DFT results

At the r2SCAN meta-GGA level, hexagonal Mg2Cu3Zn in P6_3/mmc shows an interband ε2 (0.5 eV) of 129, an interband ε2 (0.75 eV) of 80, an interband ε2 (1 eV) of 47, an interband ε2 (1.25 eV) of 30, an interband ε2 (1.5 eV) of 22 and an interband ε2 (2 eV) of 14.
According to r2SCAN meta-GGA, tetragonal Ni2PdGa3 in P4/mmm has a unscreened plasma energy of free electrons of 6.93 eV, a least unscreened plasma energy over polarisations of 6.60 eV, a lowest plasmon of 17.43 eV, a sunlight absorbed by an opaque piece of 37 %, a daylight through a 10 nm film of 36 % and a width of hyperbolic range of 0.00 eV.
According to r2SCAN meta-GGA, LaMg2Zn2In2 in R-3m has a unscreened plasma energy of free electrons of 3.86 eV, a least unscreened plasma energy over polarisations of 2.92 eV, a lowest plasmon of 11.98 eV, a sunlight absorbed by an opaque piece of 43 %, a daylight through a 10 nm film of 17 % and a width of hyperbolic range of 0.00 eV.
According to r2SCAN+U+rVV10, rhombohedral RbTl2VI6 in R3 has an energy of formation of -0.80 eV/atom.
At the r2SCAN meta-GGA level, tetragonal Sr2ScPt7P3 in I-4m2 (remark: metallic, and in good metals electrons carry most of the heat) shows a bulk over shear modulus of 2.51, a longitudinal sound speed of 4.40 km/s, a transverse sound speed of 2.25 km/s, a mean sound speed of 2.52 km/s, a Debye temperature of 288 K and a minimum lattice thermal conductivity of 0.73 W/(m K).
According to r2SCAN meta-GGA, trigonal La9In3C2 in P-3m1 has a log moment slope with log volume of 1.35 and a hydrostatic bulk modulus of 44.2 GPa.
At the r2SCAN+rVV10 level, orthorhombic Hg2TaF6 in Cmmm shows a mean Bader charge (Hg) of 0.48 e, a mean Bader charge (Ta) of 3.28 e and a mean Bader charge (F) of -0.71 e.
At the r2SCAN meta-GGA level, FeIr4Ga3 in P4/mmm shows a calculated band gap of 0.00 eV.
According to r2SCAN+rVV10, Ca2YPaSb4 in P2/m has an electrons per atom (filled shells, Y 4d) of 1.9, an electrons per atom (filled shells, Pa 6d) of 3.0, an electrons per atom (filled shells, Pa 5f) of 1.6, a band centre from the valence band top (filled shells, Pa 5f) of -0.91 eV, an electrons per atom (filled shells, Sb 5s) of 1.6 and a band centre from the valence band top (filled shells, Sb 5s) of -8.57 eV.
At the r2SCAN+U level, orthorhombic Mn(SO2)2(AsF6)2 in Fdd2 shows a quadrupole coupling size (As) of 40.0 MHz, a highest NQR line (As) of 20.6 MHz, a field gradient Vzz (S) of -17.5 ×10²¹ V/m², a field gradient's asymmetry (S) of 0.54, a quadrupole coupling size (S) of 29.3 MHz and a highest NQR line (S) of 15.4 MHz.
At the r2SCAN+rVV10 level, orthorhombic MnO3Cl in Cmc2_1 shows a nearest neighbours (Mn–O) of 1.56 Å and a nearest neighbours (Mn–Cl) of 2.08 Å.
At the r2SCAN meta-GGA level, hexagonal Fe7Ge4 in P-6m2 shows a mean Bader charge (Fe) of 0.18 e and a mean Bader charge (Ge) of -0.31 e.
According to r2SCAN+rVV10, monoclinic C4H7N3O2S in P2/c has a hole mass (along b) of 2.8 m_e.
According to r2SCAN meta-GGA, EuReH9 in Cmcm has a site moments (Eu) of 6.76 μB.
At the r2SCAN meta-GGA level, Na4GeO4 in P-1 shows a bulk modulus of 60 GPa.
According to r2SCAN+U, LiTiMoO4 in Cmcm has a largest spin moment within a sphere of 1.72 μB and a best other order less best altermagnet of -1.4 meV per magnetic atom.